{"formula": "wurtzite-stannite Cu₂CdSiS₄", "case": "Nb_Cd defect, substitution level 1/4", "xc": "r2SCAN+rVV10", "substitution energy [eV]": 1.70}
{"formula": "hexagonal RuAl₆Si₂", "sg": "P6̄2m", "case": "(101̄0) surface plane, 5.8 Å slab", "xc": "DFT-HSE06", "work function [eV]": 4.00}
{"formula": "MgZrAl", "sg": "P-62m", "xc": "PET-OMat-S (machine-learned potential)", "stiffness matrix element C44 [GPa]": 74.85, "Poisson's ratio νH in the Hill approximation": 0.227, "longitudinal wave velocity of the polycrystalline aggregate [km s⁻¹]": 6.247, "aggregate shear-wave velocity VS [km s⁻¹]": 3.715, "Debye temperature from elastic wave velocities [K]": 450.6}
{"formula": "Ba3CaRu2O9", "sg": "P63/mmc", "case": "neutral Ni interstitial, 30-atom cell", "xc": "HISS", "remark": "not the ground state", "calculated largest eigenvalue gap in the neighborhood of the Fermi level [eV]": 2.673, "calculated electronic gap between occupied and empty levels [eV]": 2.673, "cell spin magnetic moment [μ_B]": 6, "maximum site-projected spin moment [μ_B]": 1.759}
{"formula": "hexagonal Zn₄Al₃", "sg": "P6₃/m", "case": "(0001) surface plane, 11.5 Å slab", "xc": "DFT-r2SCAN", "work function [eV]": 4.04}
{"formula": "tetragonal Y₅InSe₄", "sg": "I4/m", "case": "(110) surface plane, 12.9 Å slab", "xc": "r2SCAN+D3(BJ)-ATM", "E_surf [J m-2]": 0.92}
{"formula": "rhombohedral KTbS₂", "sg": "R3̄m", "case": "(112̄0) surface plane, 4.0 Å slab", "xc": "DFT-HSE06", "maximum site-projected spin moment [μ_B]": 5.915}
{"formula": "CsAgO", "sg": "I4/mmm", "case": "Pb substituting for Ag, 1 in 12", "xc": "DFT-PBEsol", "cell spin magnetic moment [μ_B]": 1, "maximum site-projected spin moment [μ_B]": 0.071}
{"formula": "D024 TiPt₃", "case": "Sr_Ti defect (site 2 of 2), substitution level 1/12", "xc": "optB88-vdW", "near-Fermi-level density of states (DOS, window half-width ≈ 0.4 eV) [states/eV per atom]": 0.494}
{"formula": "Ir7In", "sg": "Fm-3m", "case": "neutral Ir-on-In antisite, 32-atom cell", "xc": "DFT-PBEsol", "near-Fermi-level density of states (DOS, window half-width ≈ 0.4 eV) [states/eV per atom]": 0.855}
{"formula": "hexagonal CoCuIn₂", "sg": "P6/mmm", "case": "Mg_In defect (next to 6 Cu), substitution level 1/18", "xc": "DFT-r2SCAN", "lattice parameter a [Å]": 5.243, "c lattice constant [Å]": 8.998, "mean distance between the dopant and its 6 nearest neighbours [Å]": 2.612, "atomic volume change ΔΩ/Ω0 [%]": -0.488}
{"formula": "monoclinic Ga₂Al₄P₃As₃", "sg": "Pm", "case": "Sn_As defect (site 3 of 3), substitution level 1/6", "xc": "B3LYP", "remark": "doubtful", "calculated largest eigenvalue gap in the neighborhood of the Fermi level [eV]": 0.914, "cell spin magnetic moment [μ_B]": 0.000, "maximum site-projected spin moment [μ_B]": 0.000}
{"formula": "SiSn", "sg": "Pm", "xc": "DFT-HSE06", "calculated largest eigenvalue gap in the neighborhood of the Fermi level [eV]": 0.265, "calculated electronic gap between occupied and empty levels [eV]": 0.265}
{"formula": "rhombohedral ordered Cd₀.₂₅Hg₀.₇₅S₀.₅Te₀.₅", "sg": "R3m", "case": "(112̄0) surface plane, 6.6 Å slab", "xc": "DFT-HSE06", "IP [eV]": 5.79}
{"formula": "tetragonal YInBi₂", "sg": "P4/mmm", "xc": "r2SCAN+rVV10", "remark": "doubtful: it includes the strain energy of another functional's geometry", "E_form [eV per atom]": -0.49}
{"formula": "rhombohedral La₂YFe₉", "sg": "R3̄m", "case": "V_La× defect, 36 atoms/cell", "xc": "DFT-r2SCAN", "mean outward NN displacement Δr around the defect [Å]": -0.046, "maximum host-atom displacement [Å]": 0.536}